PET-OMat-S (machine-learned potential) run on RbNaCuAs (Ama2) finished: V/N = 27.3 Å^3/atom
r2SCAN+D3(BJ)-ATM run on beta-SiC, point defect Mg_Si, 1/27 substitution finished: total spin magnetic moment of the cell = 2 μB, largest atomic spin magnetic moment = 0.208 μB
rVV10 run on scandium hafnium telluride ScHfTe4 (P2/m, #10), point defect Ti_Hf, 1/4 substitution finished: ΔE_sub = 0.44 eV
HSEsol run on zirconium titanium arsenide ZrTiAs (I4/mmm, #139) finished: V/N = 17.1 Å^3/atom
vdW-DF-cx run on PbSnSeTe (R-3m, #166), point defect Br_Te (next to 6 Sn), 1/8 substitution finished: theoretical occupied-unoccupied gap = 0.000 eV
HSE06 run on FrHClBr (Pm, #6), point defect V_Fr^{0}, 32-atom cell, chemical potentials of the pure elements (remark: doubtful: it includes the strain energy of another functional's geometry) finished: ΔE_f = 5.37 eV
PBEsol+DMFT run on HfTiN2 (R-3m), (11-20) surface, 4.6 Å film finished: largest screened d-shell local moment in the paramagnetic phase = 0.183 μB, maximum equal-time d-shell moment = 1.474 μB, effective mass enhancement = 1.129
CAM-B3LYP run on K2Al2As2O (P-1, #2) finished: theoretical band gap = 5.35 eV